LiNbO3-type MgTiO3 [R3c], F on O's site / HSE06 (remark: further charges may be stable) / (0/+1) donor level above the valence band: 4.14 eV / (0/+1) donor level below the conduction band: 0.97 eV
Zn2SnSiN4 [Pmn21], Zn on Sn's site, in equilibrium with the phases into which the crystal would decompose / r2SCAN with HSE06 band edges (remark: further charges may be stable) / defect formation energy at the valence band maximum (q = -1): 3.72 eV / defect formation energy at the valence band maximum (q = -2): 4.76 eV
CdSnP₂ chalcopyrite, substitutional Li impurity at the Cd site (LiCd), in the growth that favours it most / r2SCAN+rVV10 with HSE06 band edges / defect formation energy at the valence band maximum (q = 0): 1.10 eV / defect formation energy at the valence band maximum (q = -1): 1.13 eV
CsAgCl₂ [Cmcm, no. 63], substitutional O impurity at the Cl site (OCl), site 4c at 0 0.72 0.25, in the growth that favours it most / r2SCAN+rVV10 with HSE06 band edges (remark: further charges may be stable) / defect formation energy at the valence band maximum (q = 0): 1.41 eV / defect formation energy at the valence band maximum (q = -1): 3.06 eV
zinc-blende ZnSe [F-43m], Zr on Zn's site / HSE06 (remark: further charges may be stable) / spectral width of the emission at T = 300 K (h⁺ capture, initial q = +1): 0.33 eV
MgZnSn₂As₄ [I4̄, no. 82], substitutional Li impurity at the Mg site (LiMg) / HSE06 / (-1/0) acceptor level above the valence band: 0.02 eV / (-1/0) acceptor level below the conduction band: 0.95 eV
bixbyite In₂O₃ [Ia3̄, no. 206], substitutional Mg impurity at the In site (MgIn) / HSE06 (remark: the host may rearrange around Mg_In(+1); shallow levels aren't counted) / highest charge state in which the defect is stable: 1 e
ZrN [Fm-3m], Ge migration by the vacancy mechanism, rock-salt, on Zr's site, paired with a vacancy of Zr / r2SCAN / energy barrier for three-dimensional migration: 2.89 eV / maximum saddle-point energy of jumps in which the solute moves: 0.80 eV
24R-SiC [R3m], self-trapped hole / r2SCAN (remark: no self-trapped carrier was found) / EST: 0.00 eV
ordered In₀.₇₅Ga₀.₂₅Sb [I4̄2m, no. 121], (101)-oriented surface, top layer a half-occupied layer of In, then Sb / r2SCAN+rVV10 / surface energy: 0.78 J m-2
La₆HfO₁₂ [R3̄, no. 148], neutral O vacancy (VO), site 18f at 0.04 0.23 0.4, O-rich / r2SCAN / ΔEf without atomic relaxation: 0.94 eV / net magnetic moment change Δμ: -4.3 Bohr magnetons
Ca₃Ni₄In₄ [I4̄3m, no. 217], (211)-oriented surface, top layer Ca (out of CaNiIn), then In and, on the other side, top layer NiIn (out of CaNiIn), then 2 Ni / r2SCAN / surface energy γ̄ (mean of top and bottom surfaces): 1.05 J m-2 / isotropic part of the mean tensile surface stress: 1.1 N/m